According to ωB97M(2)//PBE0-D3(BJ), gaseous CH2 has a relative energy of the broken-symmetry singlet (triplet = 0) of 41.3 kJ/mol.
At the ωB97M(2)//PBE0-D3(BJ) level, gaseous PdCl2 (remark: spin-orbit coupling is treated only roughly) shows a relative energy of the broken-symmetry singlet (triplet = 0) of 17.8 kJ/mol.